Crystal  Symmetry  Method  Cell volume per atom [Å³ per atom]
AsLaPt2  I-42d  PBEsol  23.9